r²SCAN, of the electrons alone, at long wavelengths gives orthorhombic lead(II) oxide a refractive index of 2.393 and a birefringence magnitude of 0.211. Experiment gives it a refractive index of 2.61 (massicot, at 589 nm) and a size of the birefringence of 0.2 (massicot).

DFT-r2SCAN predicts that NaTe$_{2}$O$_{6}$ (space group P1, No. 1) has a calculated direct band gap of 2.20 eV.

DFT-r2SCAN predicts that LiBF$_{4}$ (lithium tetrafluoroborate) (space group P2$_{1}$, No. 4) has a volumetric mass density of 2.50 g/cc. In the lab, LiBF4 (P3121) shows a density of 1.967 g/cm³.

r²SCAN+rVV10 gives ordered Sn$_{0.5}$Ge$_{0.5}$Te (space group R3m, No. 160) a lowest optical phonon frequency ω$_{opt}$(Γ) of 52 1/cm and a highest phonon frequency at Γ with the non-analytical term correction of 192 1/cm.